Calculated properties

Formula	Space group	Case	Theory	Work function [eV]
Fe6PtPdNi2	P4mm	(110) facet, 3.7 Å thin film	HSE06 hybrid DFT	4.48
PtCu2Al	I-4m2	(100) facet, 7.5 Å thin film	v2-sregTM	4.70